Computed values

Au4Ag3 (space group I4/mmm) / DFT (PBEsol) (remark: without LO-TO splitting) / maximum zone-center phonon frequency (no LO-TO splitting) 168 1/cm
ordered Mg₀.₇₅Zn₀.₂₅O (space group Cmmm), at p = 8 GPa / PET-MAD-S 1.6 (machine-learned potential) / average lattice thermal conductivity at 300 K 25.98 W m-1 K-1 / average lattice thermal conductivity of the isotopically pure crystal at 300 K 27.64 W m-1 K-1
Cd2Zn3O5 (space group Cm) / r2SCAN+rVV10 / volume 13 A^3/atom
Sc₃Mn₂Zn (space group P4/mmm) / AM05 / net magnetization 0.6 μB/atom
Hf₂Ti₂O (space group P4/mmm) / HSEsol / density of states within about 0.2 eV of the Fermi energy 0.507 states/eV per atom
FeSbAs (space group Pmn2₁) / DFT (r2SCAN) / volume 17 A^3/atom
NaBiSe₂ (space group R-3m) / DFT (LDA) / enthalpy of formation -0.7 eV per atom
K₂MgGeTe₄ (space group I-42m) / hybrid DFT (HSE06) / calculated min. direct gap 1.521 eV
Al3N2Sb (space group P3m1) / hybrid DFT (HSE06) / min. optical phonon freq. at Γ (imag. as negative) 39.39 1/cm
ordered Mg₀.₂Zn₀.₈S₀.₈Se₀.₂ (space group R3m), under biaxial strain of +1% in the (0001) plane / SOGGA / volume 21 A^3/atom
KLi2F3 (space group Immm), +0.8% biaxial strain in the (010) plane / hybrid DFT (HSE06) / calculated min. direct gap 9.312 eV / energy relative to the unstrained structure 0.348 meV/atom / average of the two in-plane principal stresses (tension taken as positive) 0.589 GPa
Rb2SeI4 (space group I4/mmm) / DFT (PBEsol) / enthalpy of formation -1.0 eV per atom
LaTa2Ir2 (space group I4/mmm) / hybrid DFT (HSE06) / enthalpy of formation -0.7 eV per atom
AgCuZn₄ (space group C2/m) / DFT (r2SCAN) / avg. NN distance at the Ag site (12 neighbors) 2.718 Å
MgZn2SSe2 (space group Immm) / PET-MAD-S 1.6 (machine-learned potential) / modulus of rigidity (Hill average) 41.81 GPa / Hill-averaged Young's modulus 106.2 GPa / VRH Poisson's ratio 0.270 / longitudinal sound speed in the polycrystalline material 5.071 km s⁻¹ / speed of sound (shear waves, polycrystal) 2.846 km s⁻¹ / Θ_D (elastic) 356.5 K
AlBAsSb (space group Pmm2), +3% strain applied along the [001] axis / BEEF-vdW / volume 22 A^3/atom